First-principles data

Formula & Case & Theory & Remark & Result \\
\hline
non-crystalline SiO$_2$ with 4.1 surface OH groups per square nanometer & methoxo(methyl)bis(methylcyclopentadienyl)hafnium adsorbed on a full inhibitor layer of (dimethylamino)trimethylsilane (bound by SiMe3(NMe2) + H* → SiC3H9* + C2H7N; 2.8 per nm²), less one molecule per cell,, cell footprint 1.45 nm² & transition-state theory on ωB97M-V//r2SCAN+rVV10 & not checked against measurements; one patch of a glass that a learned potential made; the slab has a lower form; with estimated vibrations & Arrhenius parameter E$_a$ of molecular desorption at 250 °C 1.02 eV; log10 of the rate coefficient for molecular desorption in s⁻¹ at 150 °C 6.6; log10 of the rate coefficient for molecular desorption in s⁻¹ at 250 °C 8.9; log10 of the rate coefficient for molecular desorption in s⁻¹ at 350 °C 10.5 \\
amorphous Si3N4 with 4.3 NH2 and 4.3 NH per nm² & butylsilane adsorbed, 1.16 nm² cell & transition-state theory on r2SCAN+rVV10 & not checked against measurements; one patch of a glass that a learned potential made; the slab has a lower form & Arrhenius parameter E$_a$ of molecular desorption at 250 °C 0.55 eV; log10(ν$_{des}$ / s⁻¹) for desorption of the intact molecule at 250 °C 17.4; log10 of the rate coefficient for molecular desorption in s⁻¹ at 150 °C 10.8; log10 of the rate coefficient for molecular desorption in s⁻¹ at 250 °C 12.1; log10 of the rate coefficient for molecular desorption in s⁻¹ at 350 °C 12.9 \\